HfZr₂TiS₄O₄ [C2]
functional: SevenNet-l3i5 (machine-learned potential)
remark: doubtful: the cell and its end members may not have kept one structure
energy relative to the composition-weighted average of HfZr₂TiO₈ and HfZr₂TiS₈ in their C222 forms: 181.3 meV per atom